First-principles data

r²SCAN+D3(BJ) run on ScGa2Sb3As6 (space group P3m1, no. 156) finished: DOS within ~0.4 eV of EF = 0.330 states/eV per atom
DFT (r2SCAN) run on La3YAu4Pb4 (space group C2/m) finished: E_f = -0.76 eV per atom
HISS run on PtRh3Al4 (space group Im-3m, no. 229), on the lattice of PtNi3Al4 finished: DOS within ~0.2 eV of EF = 0.327 states/eV per atom, elastic stiffness constant C11 = 227.8 GPa, elastic stiffness constant C12 = 331.7 GPa, elastic stiffness constant C44 = 149.3 GPa
hybrid DFT (HSE06) run on Ti3Ru (space group Fm-3m) (remark: doubtful) finished: calculated energy band gap = 0.00 eV
OFR2 run on SnGe2SeTe2 (space group P-3m1, no. 164), +3% biaxial strain in the (11-20) plane finished: DOS within ~0.2 eV of EF = 0.032 states/eV per atom
DFT (r2SCAN) run on Ba2SrHf3O9 (space group P4/mmm, no. 123), at 3 GPa finished: volume per atom = 14.0 Å³/atom
hybrid DFT (HSE06) run on SiGeC2 (space group P3m1) finished: a-axis length = 3.146 angstrom, length of lattice vector c = 20.62 angstrom, mass per unit volume = 4.690 g/cc, average nearest-neighbor distance ⟨dNN⟩ = 1.912 angstrom, shortest center-to-vertex distance in the Si coordination polyhedron = 1.883 angstrom, maximum first-shell bond length around silicon = 1.918 angstrom
DFT-LDA run on Cs2YScSe4 (space group P-3m1, no. 164), +3.6% biaxial strain in the (11-20) plane, other dimensions held finished: calculated direct band gap = 1.760 eV